First-principles data

[B3LYP-D4/C-PCM with 12 explicit outer waters] [B(OH)4]- in aqueous media, singlet tetrahedral complex: average boron–hydroxide bond distance = 1.480 angstrom, mean count of donated hydrogen bonds to outer-sphere water = 3.3, mean count of accepted hydrogen bonds from outer-sphere water = 6.7